Simulation summary

## YLaIn₄ (space group F-43m, no. 216)
PET-MAD-S 1.6 (machine-learned potential) results
volume: 26 Å³/atom